Computed values

β-Ga₂O₃, Li_Ga-V_O, with the O site 3-coordinated by Ga (⟨d⟩ = 1.91 Å) and the Ga site 6-coordinated by O (⟨d⟩ = 2.00 Å), net spin moment 1 μ_B at q = -1, 0 μ_B at q = -2, q = -2 metastable
functional: HISS
remark: one charge is never the lowest (negative U); such values missed their lab check
vertical optical ionization energy, electron to the conduction band, initial charge state -2: 3.30 eV

anatase TiO₂, Cu_Ti, net spin moment: 4 μB for charge +1, 3 μB for charge 0
functional: DD-r2SCAN
remark: the same atoms are lower as another defect; the host also self-traps holes; such values missed their lab check
optical ionization energy (vertical) for hole detrapping from charge +1: 2.13 eV

bixbyite In₂O₃, Ir_In, 6-coordinate In site, mean In–O bond length 2.18 Å, spin-only moments 3 μB (charge +3) and 2 μB (charge +2)
functional: HISS
remark: the host also self-traps holes; such values missed their lab check
optical ionization energy (vertical) for hole detrapping from charge +3: 1.35 eV

monoclinic ZrO₂ (No. 14), Nᵢ, total spin moment of 1 μB in the +4 charge state and 0 μB in the +3 charge state, with a metastable structure in the +4 charge state
functional: HISS
remark: one charge is never the lowest (negative U); the host also self-traps holes; such values missed their lab check
optical ionization energy (vertical) for hole detrapping from charge +4: 1.96 eV

ordered Hf₀.₅Zr₀.₅O₂ (No. 7), C_O, at an O site coordinated by 1 Hf and 2 Zr (mean distance 2.11 Å), magnetic moment 0 μB in charge state 0 and 1 μB in charge state -1, metastable configuration in charge state -1
functional: DD-r2SCAN
remark: one charge is never the lowest (negative U); a lower electronic state was found; such values missed their lab check
vertical optical ionization energy, electron to the conduction band, initial charge state -1: 4.40 eV

3C-SiC, V_C, net spin moment: 1 μB for charge +1, 0 μB for charge 0
functional: HISS
remark: a lower electronic state was found; such values missed their lab check
vertical optical ionization energy, electron to the conduction band, initial charge state 0: 1.38 eV
photon energy of vertical emission on hole capture at charge 0, if radiative: 1.37 eV

monoclinic HfO₂ (No. 14), La_Hf-Cuᵢ, net spin moment: 1 μB for charge -1, 0 μB for charge -2
functional: HISS
remark: one charge is never the lowest (negative U); such values missed their lab check
vertical optical ionization energy, electron to the conduction band, initial charge state -2: 2.08 eV

alpha-Al₂O₃, F_O, net spin moment: 0 μB for charge +1, 1 μB for charge 0
functional: r²SCAN
remark: one charge is never the lowest (negative U); one charge would lose its carrier to a band; such energies were too low in their lab check
vertical optical ionization energy, electron to the conduction band, initial charge state 0: 2.45 eV
photon energy of vertical emission on hole capture at charge 0, if radiative: 4.70 eV

cubic Y₂O₃, Si_Y, 6-coordinate Y site, mean Y–O bond length 2.28 Å, spin-only moments 0 μB (charge +1) and 1 μB (charge 0)
functional: HISS
remark: one charge is never the lowest (negative U); such values missed their lab check
vertical optical ionization energy, electron to the conduction band, initial charge state 0: 2.04 eV

rutile GeO₂ (No. 136), Os_Ge, net spin moment: 2 μB for charge 0, 1 μB for charge -1
functional: r²SCAN
remark: one charge would lose its carrier to a band; such energies were too low in their lab check
vertical optical ionization energy, electron to the conduction band, initial charge state -1: 0.23 eV
photon energy of vertical emission on hole capture at charge -1, if radiative: 2.28 eV